First-principles data

* monoclinic ordered Cd0.25Zn0.75Se0.5Te0.5 in Pm, at 0.5 GPa: HSE06@PBE calculated min. direct gap 1.448 eV
* orthorhombic Sn2Cu3Ni3 in Pmm2, +1% biaxial strain in the (100) plane: DFT-r2SCAN a 4.227 angstrom, lattice constant b 5.430 angstrom, cell length c 4.655 angstrom, D_calc 9.390 g/cm³, mean nearest-neighbour (NN) spacing 2.584 angstrom, shortest Ni nearest-neighbour distance 2.586 angstrom
* cubic spinel zinc indate: PBE0@PBE calculated min. direct gap 3.771 eV
* rhombohedral ordered KTa0.5Nb0.5O3 in R3m, -2.25% biaxial strain in the (0001) plane: rev-vdW-DF2 cell volume per atom 13 Å3/atom
* In2O3 in P-3m1: DFT-r2SCAN calculated min. direct gap 1.043 eV [lab value: In2O3 (Ia-3): optical gap = 3.75 eV (direct, undoped)]
* tetragonal NbTiPb2O6 in P4/mmm: SevenNet-0 (machine-learned potential) (remark: without LO-TO splitting) maximum zone-center phonon frequency (no LO-TO splitting) 592 cm^-1
* ScBiSTe2, isolated sheet, +2% biaxial strain in its plane: DFT-PBE calculated bandgap energy 0.9 eV
* orthorhombic MnPdCoFe in Pmmm: DFT (LDA) D(E) averaged from about 0.2 eV below to about 0.2 eV above EF 1.046 states/eV per atom, mean carrier speed at the Fermi energy 2.759 10⁵ m/s, spin polarization around the Fermi energy -53.06 %, max. atomic spin moment ms 3.293 μB
* orthorhombic CoRu7 in Pmmm: DFT-PBE longest Co bond length in the first coordination shell 2.683 angstrom
* B20 osmium monosilicide: GW (G₀W₀@PBE) calculated min. direct gap 0.913 eV [lab value: band gap = 0.34 eV (cubic)]
* rhombohedral Ga5SbP2As4 in R3: DFT-PBEsol E_form -0.1 eV/atom
* orthorhombic Ni5Pt4Fe2Mn in Pmmm: DFT-PBE D(E) averaged from about 0.4 eV below to about 0.4 eV above EF 0.826 states/eV per atom, spin polarization around the Fermi energy -32.77 %, max. atomic spin moment ms 3.552 μB
* hexagonal Nb2SrBa3O9 in P6_3/mmc, -1.5% biaxial strain in the (0001) plane: DFT-r2SCAN E_strained − E_unstrained 4.658 meV per atom, mean in-plane stress σ∥ (positive = tensile) -2.798 GPa
* W2HfS3Se3, isolated sheet, +1.5% biaxial strain in its plane: DFT-PBEsol E_strained − E_unstrained 6.174 meV per atom, average in-plane stress σ2D (+ tensile, − compressive) 2.019 N/m
* trigonal CdS (cadmium sulphide) in P3m1, +3% biaxial strain in the (0001) plane: DFT-r2SCAN lattice strain perpendicular to the (0001) planes -2.757 %
* LaIrP in I41md, -2.25% biaxial strain in the (110) plane: DFT-PBEsol D(E) averaged from about 0.2 eV below to about 0.2 eV above EF 0.665 states/eV per atom, E_strained − E_unstrained 14.99 meV per atom, mean in-plane stress σ∥ (positive = tensile) -5.288 GPa
* cubic perovskite KPbBr3 in Pm-3m: DFT-PBEsol E_form -1.3 eV/atom
* Cu2InAlO4 in P2/m: DFT-PBEsol (remark: without LO-TO splitting) maximum zone-center phonon frequency (no LO-TO splitting) 702 cm^-1
* orthorhombic MoTi2NbC4 in Cmm2: MACE-MPA-0 (machine-learned potential) cell volume per atom 11 Å3/atom
* trigonal ordered Hf0.5Zr0.5S2 in P-3m1, +1.5% biaxial strain in the (0001) plane: DFT (LDA) E_strained − E_unstrained 5.049 meV per atom, mean in-plane stress σ∥ (positive = tensile) 2.541 GPa
* monoclinic ordered VTa0.5Nb0.5Se4 in C2/m: SevenNet-0 (machine-learned potential) cell volume per atom 21 Å3/atom
* EuGe2-type calcium disilicide: PET-OMAD-S (machine-learned potential) E_form -0.4 eV/atom [lab value: CaSi2 (R-3m): formation enthalpy = -151 kJ/mol]
* tetragonal Ti3SrBa2O9 in P4mm, +2.4% biaxial strain in the (001) plane: PET-OMat-S+D3(BJ) (machine-learned potential) E_strained − E_unstrained 12.71 meV per atom, mean in-plane stress σ∥ (positive = tensile) 6.536 GPa
* cubic HgLi3 in Fm-3m, +1.6% biaxial strain in the (110) plane: DFT-PBEsol D(E) averaged from about 0.2 eV below to about 0.2 eV above EF 0.418 states/eV per atom, mean carrier speed at the Fermi energy 7.916 10⁵ m/s, E_strained − E_unstrained 1.130 meV per atom, mean in-plane stress σ∥ (positive = tensile) 0.765 GPa
* pyrochlore bismuth stannate in Fd-3m, +2% uniaxial strain along [001]: PBE+D3 calculated min. direct gap 2.770 eV
* CdCl2 (cadmium chloride), isolated sheet, +2% uniaxial strain in its plane, at right angles to a shortest lattice vector: DFT-PBE (remark: without LO-TO splitting) maximum zone-center phonon frequency (no LO-TO splitting) 221 cm^-1
* monoclinic Cd5PbSe5Te in Cm: HSE06@PBE calculated bandgap energy 1.7 eV
* orthorhombic PbZrO3 (PZO) in Amm2: DFT-PBEsol (remark: doubtful: it includes the strain energy of another functional's geometry) E_form -2.5 eV/atom
* monoclinic ordered WS1.25Se0.75 in Pm, +3% biaxial strain in the (001) plane: r2SCAN+D3(BJ) electron band mass 0.42 m0
* rhombohedral MgB2ZrO6 in R-3: DFT-PBEsol lowest optical-branch frequency at the BZ center (negative for an imaginary mode) 165.7 cm^-1, average high-frequency dielectric constant 3.646, n∞ (orientational average) 1.910, birefringence Δn (ne − no) -0.143
* cubic perovskite yttrium orthoaluminate in Pm-3m: DFT-PBEsol E_form -3.3 eV/atom [lab value: YAlO3 (perovskite, Pnma): formation enthalpy = -1813.4 kJ/mol (298 K)]
* tetragonal FeLiP in P4/nmm, -3% uniaxial strain along [001]: DFT-PBEsol (remark: without LO-TO splitting) maximum zone-center phonon frequency (no LO-TO splitting) 437 cm^-1